OFR2 gives a neutral Sb-on-Pd antisite (site 2 of 2) in Pd6InSb (P-6m2) (24-atom cell) a density of states within about 0.4 eV of the Fermi level of 0.467 states/eV per atom.

HSE12s predicts that orthorhombic Ta15MoSi8 (Imm2) has a density of states within about 0.4 eV of the Fermi level of 0.465 states/eV per atom.

GW (G0W0@r2SCAN) predicts that a neutral Te vacancy in Pb3Se2Te (P2/m) (24-atom cell) has a theoretical widest gap near the Fermi level of 0.280 eV and a theoretical gap between filled and empty levels of 0.208 eV.

GLLB-SC predicts that orthorhombic CaN6 (Fddd) has a theoretical band gap of 5.73 eV.

DFT-PBEsol gives Ni on the Co site in cubic V6RhCo (Pm-3) (1 in 4) a density of states within about 0.4 eV of the Fermi level of 1.020 states/eV per atom.

DFT-PBEsol predicts that Co on the Ru site (next to 4 Al and 4 Ti) in tetragonal Ti2Ru3IrAl2 (P4/mmm) (1 in 12) has a density of states within about 0.4 eV of the Fermi level of 0.305 states/eV per atom.

DFT (r2SCAN) gives vanadium on the Ti site in tetragonal Hf2ZrTiO8 (P-42m) (1 in 4) a substitution energy of 2.37 eV.

HSE12 gives the (010) surface plane of monoclinic Mg3Ag2Ga9 (C2/m) (9.6 Å film) (remark: doubtful: it includes the strain energy of another functional's geometry) a surface energy of 0.95 J/m2.

DFT-PBEsol gives the (11-20) surface plane of trigonal CaIn2Ge2 (P-3m1) (8.9 Å film) a density of states within about 0.2 eV of the Fermi level of 0.072 states/eV per atom.

hybrid DFT (HSE06) predicts that triclinic MgHgZn2TeSe3 (P1) has a mean distance from Se to its 4 nearest neighbours of 2.562 Å.

r2SCAN+SOC predicts that Sc on the Zr site in tetragonal Zr2RhPt3Si4 (P-4m2) (1 in 8) (remark: doubtful: it includes the strain energy of another functional's geometry) has a substitution energy of -0.26 eV.

DFT-PBEsol predicts that trigonal Sc2Rh3Ga (P-3m1) has a density of states within about 0.4 eV of the Fermi level of 0.292 states/eV per atom, a shear modulus (Hill average) of 74.55 GPa, a Young's modulus (Hill average) of 195.5 GPa, an elastic constant C11 of 270.8 GPa, an elastic constant C12 of 124.2 GPa and an elastic constant C13 of 122.2 GPa.

revTPSS predicts that a neutral Zr interstitial in orthorhombic ordered Hf0.75Zr0.25O2 (Pmm2) (24-atom cell, from the pure elements) (remark: doubtful: it includes the strain energy of another functional's geometry) has a formation energy of 3.28 eV.

DFT-PBEsol predicts that N substituting for O (site 8 of 9) in La4Y2O9 (P1) (1 in 18) (remark: doubtful: it relaxed to a cell whose proportions differ from the given one's by over 8%) has a net spin moment of the cell of 1 μB and a largest spin moment on one atom of 0.602 μB.

DFT-PBEsol predicts that a neutral Au antisite on the Ca site in tetragonal Ca2AuGa (P4/mmm) (32-atom cell) has a density of states within about 0.4 eV of the Fermi level of 0.519 states/eV per atom.

DFT (r2SCAN) predicts that tetragonal Ir3Co4 (I4/mmm) has a density of states within about 0.4 eV of the Fermi level of 1.063 states/eV per atom, a spin polarisation near the Fermi level of -43.85 % and a largest spin moment on one atom of 2.112 μB.